{"compound": "amorphous InGaZnO4 of low density (5.53 g/cm³)", "system": "O atom (bonded to 1 In, 1 Ga and 1 Zn; 3.84 Å from the defect) at an O vacancy holding two H (charge +2; as one H on metal and a hydroxyl; the missing O was bonded to 1 In, 1 Ga and 1 Zn; nearest metals Zn at 1.9 Å, In at 2.1 Å, Ga at 2.7 Å, Zn at 3.4 Å and Zn at 3.4 Å)", "method": "r²SCAN", "remark": "such values missed their lab check; a learned potential made the glass; the sign means little, as η is near 1", "nuclear quadrupole coupling constant C_Q of ¹⁷O [MHz]": 4.58, "quadrupolar asymmetry": 0.96}